DFT results

With one-shot HSE06 on r2SCAN+rVV10 orbitals and geometries, we obtain for a Wulff-shaped particle of tetragonal (P42/nmc) ZrO2 (bare, from bulk and surface energies alone) (remark: the same calculation in r2SCAN+rVV10 missed its lab check; rough under about 2 nm) an equivalent sphere diameter below which it is more stable than the monoclinic (P21/c) phase (at that phase's density) of 0.56 nm.
Calculations on a Wulff-shaped particle of tetragonal (P42/nmc) HfO2 (bare, from bulk and surface energies alone) with one-shot HSE06 on r2SCAN+rVV10 orbitals and geometries (remark: the same calculation in r2SCAN+rVV10 missed its lab check; rough under about 2 nm) yield an equivalent sphere diameter below which it is more stable than the monoclinic (P21/c) phase (at that phase's density) of 0.90 nm.